DFT results

Within DFT-PBEsol, substitutional In on the Sn site (In_Sn) in Sc₃Ir₂NiSn₃ (No. 189) (16.7% In substitution) is found to have an electronic density of states near the Fermi level (within about 0.4 eV) of 0.418 states/eV per atom. Within DFT-HSE06, a neutral C interstitial in Cu2Zn3 (Fdd2) (30-atom cell) is found to have an electronic density of states near the Fermi level (within about 0.4 eV) of 0.173 states/eV per atom. Substitutional Mg on the Li site (Mg_Li) in Na₂Li₂RuO₄ (No. 12) (1 of 6 replaced) was studied in r2SCANh (remark: not the ground state; doubtful), where its calculated widest band gap in the vicinity of the Fermi level equals 0.660 eV. Within HISS, a (100)-oriented film of Mg₂Zn₂Al (approximately 13 Å thick, indexed in the ordered unit cell, with In on the outermost Mg sites) is found to have a calculated Eg of 0.00 eV. Sc₃Ag₂Ga₄(010) surface (No. 12) (8.8 Å thick layer) was studied in DFT-r2SCAN, where its electron work function equals 4.19 eV. RuWO₅ (No. 38) was studied in PET-MAD-S 1.6 (machine-learned potential) (remark: without LO-TO splitting), where its top zone-centre optical mode equals 877 1/cm. BaCdS₂(001) surface (No. 62) (13.8 Å thick layer) was studied in DFT (LDA), where its CBM depth below vacuum equals 3.84 eV. Mg₃BN₃(110) surface (No. 123) (8.7 Å thick layer) was studied in DFT-PBEsol, where its ionization energy equals 3.84 eV. Within MACE-MPA-0+D3(BJ) (machine-learned potential), Mo₅Se₉Te (No. 8) is found to have a ΔHf of -0.65 eV/atom. The (100) surface of SrCu2As2 (P4/nmm) (6.4 Å film) was studied in HSE12s, where its electron work function equals 4.29 eV. When undoped AgAlTe2 (chalcopyrite, I-42d) is measured, the band gap is 2.27 eV (direct). Substitutional vanadium on the Ag site in chalcopyrite AgAlTe₂ (1 of 8 replaced) was studied in DFT-PBEsol (remark: doubtful), where its calculated widest band gap in the vicinity of the Fermi level equals 0.521 eV. KHg₂AlS₄ (No. 23) was studied in vdW-DF2, where its calculated direct band gap equals 1.834 eV. The (111) surface of MoZn3 (Pm-3m) (6.6 Å film) was studied in rev-vdW-DF2 (remark: doubtful: it includes the strain energy of another functional's geometry), where its γ_surf equals 2.01 J/m^2. Substitutional Ru on the Fe site (Ru_Fe) in Ta₃FeS₆ (No. 182) (1 of 4 replaced) was studied in DFT-HSE06, where its total spin moment ms of the cell equals 4.146 Bohr magnetons and its highest spin magnetic moment among all atomic sites equals 1.523 Bohr magnetons. Substitutional Fe on the Si site (Fe_Si) in Mg₂SiO₄ (No. 164) (1 of 6 replaced) was studied in r2SCAN+SOC, where its total spin moment ms of the cell equals 3.999 Bohr magnetons, its highest spin magnetic moment among all atomic sites equals 3.275 Bohr magnetons and its maximum magnitude of the site-projected orbital moment equals 0.017 Bohr magnetons. A neutral Zn vacancy defect (Vac_Zn) in Zr₃Co₂Zn (No. 123) (supercell size: 24 atoms) was studied in r2SCAN+rVV10, where its DOS spin polarization near EF equals 40.19 % and its highest spin magnetic moment among all atomic sites equals 1.566 Bohr magnetons.